Calculated properties

Q: What does DFT-PBEsol give for the band of the bend of OH bonded to Si (the lower in wavenumber of 2 such; one mode per cell) at the reacting site before the step O-Ru(EtCp)* + N2H4 → O-Ru(NHNH2)* + EtCpH (earlier: Ru(EtCp)(dmpd) binds at O-H and loses dmpd as Hdmpd; dmpd = 2,4-dimethylpentadienyl) on α-cristobalite SiO2(101) surface with 4.9 single silanol groups per nm² (1.6 nm² cell) (remark: not checked against measurements; another conformer than in r2SCAN+rVV10; rough, from few k-points)?
A: The IR intensity per cell summed over both in-plane directions is 110 km/mol.

Task: estimate the LAK on r2SCAN geometries result for heavily carbon-doped GaP (F-43m, 1.5×10²¹ dopant atoms/cm³ on 6.25% of the gallium sites) (periodic array of neutral dopants, at the undoped r2SCAN lattice, no spin-orbit coupling) (remark: not checked against measurements).
Answer: calculated mean in-gap impurity-band position ⟨EIB⟩ − E_VBM (minority spin) 1.89 eV, calculated bottom of the dopant-induced minority-spin band in the bandgap, referenced to the top of the valence band 1.38 eV, calculated energy from the top of the valence band to the top of the minority-spin impurity band within the bandgap 2.04 eV, electron filling of the in-gap impurity band (minority spin) 17 %, degree of localisation on C of the minority-spin impurity band in the gap 18 % and weight on the first coordination shell of C of the minority-spin impurity band (IB) within the bandgap 34 %

Q: What does rev-vdW-DF2 give for the reaction cod* → cyclo[CH2CH2CHCHCH2CHCHCH]* + H* on Rh(100) (cod: 1,5-cyclooctadiene) (remark: not checked against measurements)?
A: The energy change of the surface reaction, each species adsorbed on its own is -0.54 eV.

Task: estimate the r2SCAN+rVV10 result for the band of the skeletal bend at CH bonded to two C and Ir (mixed with the Ir-C stretch of CH bonded to two C and Ir; the 2nd highest in wavenumber of 4 such; one mode per cell) at the reacting site after the step RuCp2 → Ru(C5H5)* + C5H5* on bare Ir(111) (1.0 nm² cell) (remark: not checked against measurements; the product may have lower forms).
Answer: IR intensity per cell with the field normal to the surface 0.0 km/mol